{"formula": "HCl(ads) → Cl(ads) + H(ads) on Mo(110) with 8.9 Cl atoms per nm² preadsorbed", "case": "1.12 nm² surface supercell", "xc": "RPBE//rev-vdW-DF2", "remark": "the barrier may be too high, as the path starts above the reactants' lowest state; the layer rearranges into a higher form than its reference, and a lower one may exist", "activation barrier from the adsorbed reactant [eV]": 1.34, "energy of the transition state relative to the gas-phase reactant [eV]": 1.41}
{"formula": "reaction RuO(Cp)* → RuO* + (Cp)* on Ru(10-11)", "xc": "rev-vdW-DF2", "remark": "this method missed its lab check; DFT didn't follow the whole path", "activation barrier from the adsorbed reactant [eV]": 0.72}
{"formula": "the reaction RhI3* → RhI2* + I* on Rh(111)", "xc": "r²SCAN+rVV10//rev-vdW-DF2", "remark": "the same calculation in rev-vdW-DF2 missed its lab check; the slab's lower magnetic state isn't used", "activation barrier from the adsorbed reactant [eV]": 0.25, "energy of the transition state relative to the gas-phase reactant [eV]": -7.11}
{"formula": "CH2CO* → CH2* + CO* on Ir(111)", "xc": "RPBE//rev-vdW-DF2", "activation barrier from the adsorbed reactant [eV]": 0.28, "energy of the transition state relative to the gas-phase reactant [eV]": -0.58}